DFT results

At the r2SCAN meta-GGA level, Na5 O5 Ta1 [C2/c] shows a highest LO frequency of the IR-active modes of 764 1/cm. At the r²SCAN+U and HSE06 level, Mn1 Ni1 O6 Ti2 [R3] shows a highest LO frequency of the IR-active modes of 773 1/cm. At the r2SCAN meta-GGA level, As2 Ca1 Ga2 O7 [R32] shows a highest LO frequency of the IR-active modes of 979 1/cm. According to r2SCAN meta-GGA, SrCa2BN3 [P4/mmm] has a highest LO frequency of the IR-active modes of 1758 1/cm. At the r2SCAN meta-GGA level, Ge4 P4 Ru1 [P1] shows a highest LO frequency of the IR-active modes of 420 1/cm. According to r²SCAN and r²SCAN+rVV10, Ag1 P2 Se6 Y1 [P-31c] has a highest LO frequency of the IR-active modes of 453 1/cm. At the r²SCAN+U and HSE06 level, CsMnF4·2H2O [C2/c] shows a highest LO frequency of the IR-active modes of 3512 1/cm. At the r2SCAN meta-GGA level, Ca1 H1 Na1 O4 Si1 [P2<sub>1</sub>] shows a highest LO frequency of the IR-active modes of 2647 1/cm. At the r²SCAN+U and HSE06 level, F5 Fe1 Y1 [C2/c] shows a highest LO frequency of the IR-active modes of 630 1/cm. At the r²SCAN and r²SCAN+rVV10 level, Ag2 S3 Sn1 Te1 Zn1 [Cm] shows a highest LO frequency of the IR-active modes of 351 1/cm. At the r2SCAN meta-GGA level, augelite Al<sub>2</sub>(PO<sub>4</sub>)(OH)<sub>3</sub> shows a highest LO frequency of the IR-active modes of 3730 1/cm. According to r²SCAN+U and HSE06, Fe1 O8 Rh3 Zn2 [R-3m] has a highest LO frequency of the IR-active modes of 657 1/cm.